Computed values

Y2LuScS6 in C2/m
functional: DFT (r2SCAN)
effective mass of electrons: 0.56 m_0

InGaS2 in C2/c
functional: DFT (PBEsol)
effective mass of electrons: 0.30 m_0

Cs2MoOCl5 in I4mm
functional: r2SCAN+D3(BJ)
effective mass of electrons: 2.40 m_0

CdZn2Se2Te in P3m1
functional: r2SCAN+rVV10
effective mass of electrons: 0.11 m_0

Li2SiSe3 in Cmc21
functional: TASK
effective mass of electrons: 0.70 m_0

SrPbSe2 in P4/mmm
functional: DFT (PBEsol)
effective mass of electrons: 0.13 m_0

beta-CuI in P-3m1, 2D sheet, 1-layer slab
functional: rVV10
effective mass of electrons: 0.32 m_0

BiIn3S6 in P21/m
functional: DFT (PBEsol)
effective mass of electrons: 0.39 m_0